{"compound": "monoclinic ZrO2", "space_group": "P2_1/c, monoclinic", "system": "Hf–N complex (Hf(Zr)–N(O)), charge 0, spin 1/2, on the O site with 3 Zr at a mean 2.09 Å, about C1 symmetry, nucleus: Zr with 6 O at 2.04 to 2.27 Å and 1 N at 2.20 Å, 2.2 Å from the atom with the most spin", "method": "PBEsol on HSE06 geometries", "remark": "this charge is never the stable one", "C_Q(⁹¹Zr) [MHz]": -28.2, "net spin within the atom's Voronoi cell [electrons]": -0.007}
{"compound": "ZrHfO4", "space_group": "Pc, monoclinic", "system": "Al–W complex (Al(Hf)–W(Hf)), polar orthorhombic phase, Hf and Zr in alternate (001) planes, charge 0, spin 1/2, about C1 symmetry, nucleus: Zr with 7 O at 2.01 to 2.35 Å, 3.46 Å from the atom with the most spin", "method": "r²SCAN on HSE06 geometries", "remark": "not checked against measurements", "C_Q(⁹¹Zr) [MHz]": -28.1}